According to r2SCAN, θ-Al2O3 (+2.4% uniaxial strain along [100]) has a strain energy of 3.449 meV/atom and a σ (uniaxial, tension positive) of 5.205 GPa.